Compound & System & Theory & Remark & Result \\
\hline
half-monolayer (2×1) phase of O in triply coordinated sites on W(110) & Cl atom (in Cl3Hf; bonded to Hf, and to 2 W of the surface) of the adsorbed product of the step HfCl4 → HfCl3* + Cl*, coverage 0.88 per nm² & r²SCAN+rVV10 & the product may have lower forms & bond length d(Cl-Hf) 2.57 angstrom; length of the shortest bond from chlorine to surface tungsten 2.63 angstrom; max. Cl-W bond length (adsorbate-substrate) 2.97 angstrom; height above the topmost non-hydrogen atom of the adsorbate-free surface 1.3 angstrom \\
hydroxylated monoclinic ZrO2 (-111) facet with 4.5 μ-OH groups per nm² & Cl atom (in Cl2Hf; bonded to Hf, and to Zr of the surface) of the adsorbed product of the step O-H* + O-HfCl3* → (O)2HfCl2* + HCl (earlier: HfCl4 binds at O-H and loses Cl as HCl), coverage 0.75 per nm² & r²SCAN+rVV10 & the product may have lower forms & bond length d(Cl-Hf) 2.51 angstrom; adsorbate–substrate bond distance d(Cl–Zr) 2.77 angstrom; height above the topmost non-hydrogen atom of the adsorbate-free surface 1.2 angstrom \\